clean GaAs(001)-c(4×4)β, strained by −3.0% in its plane, neutral Zn atom on Ga's site, cell cross-section 1.20 nm² parallel to the surface / r²SCAN+rVV10 (remark: this method missed its lab check) / energy change on moving the solute from the ninth to the third atomic layer (negative if favourable) 0.02 eV / segregation energy, atomic layer 9 → atomic layer 5 (negative values favor segregation) 0.00 eV / segregation energy from the ninth to the seventh atomic layer (negative if favourable) -0.01 eV